DFT results

a-InGaZnO<sub>4</sub> at a low density of 4.75 g/cm³, Zn atom (bonded to 3 O at 1.83 to 2.06 Å), defect-free quenched configuration #6 by HSE06 on r2SCAN geometries (remark: such values missed their lab check; a learned potential made the glass; the sign means little, as η is near 1) → ⁶⁷Zn quadrupolar coupling constant C_Q -45.7 MHz